Calculated properties

monoclinic LiAlGe2P4 [#7]
functional: r2SCAN
magnetization M: 0.00 Bohr magnetons per atom

monoclinic Se6S [#5]
functional: HSE06
magnetization M: 0.00 Bohr magnetons per atom

tetragonal FrLiAl4Sb2Te4 [#119]
functional: r2SCAN+D4
magnetization M: 0.00 Bohr magnetons per atom

NbS2Br2 [C2/m]
functional: r2SCAN
magnetization M: 0.00 Bohr magnetons per atom

triclinic S4O11 [#1]
functional: HSEsol
magnetization M: 0.00 Bohr magnetons per atom

hexagonal CsGe6Nb24Te24 [#189]
functional: r2SCAN+rVV10
magnetization M: 0.00 Bohr magnetons per atom

orthorhombic Ti2Si3Se [#63]
functional: r2SCAN
magnetization M: 0.00 Bohr magnetons per atom

orthorhombic ZnSeO3 [#61]
functional: r2SCAN
magnetization M: 0.00 Bohr magnetons per atom